{"compound": "amorphous SiO2 with 4.1 OH per nm²", "system": "MoOCl4 adsorbed on a full inhibitor layer of bis(dimethylamino)dimethylsilane (bound by SiMe2(NMe2)2 + H* → SiC4H12N* + C2H7N; 2.1 per nm²), 1.45 nm² cell", "method": "transition-state theory on HSE06-D3(BJ)//r²SCAN+rVV10", "remark": "not checked against measurements; one patch of a glass that a learned potential made; the adsorbed precursor is ionized, so this holds only at about one per cell; the slab has a lower form; with estimated vibrations", "Arrhenius activation energy Ea,des for desorption of the intact molecule, T = 400 °C [eV]": 0.77, "log10 of the molecular desorption rate constant in s⁻¹ at 250 °C": 9.1, "log10 of the molecular desorption rate constant in s⁻¹ at 400 °C": 10.8, "log10 of the molecular desorption rate constant in s⁻¹ at 550 °C": 11.9}